Simulation summary

Within PBEsol, the band of the O-H stretch of weakly hydrogen-bonded OH bonded to Si (the lower in wavenumber of 2 such; 4 modes per cell) at the reacting site before the step O-H* + MoOCl4 → O-MoOCl3* + HCl on SiO2(101) (α-cristobalite, 4.9 single silanols/nm²) (cell covering 1.6 square nanometres) (remark: such values missed their lab check in r2SCAN+rVV10) is found to have a harmonic wavenumber (intensity-weighted mean) of 3490 cm-1.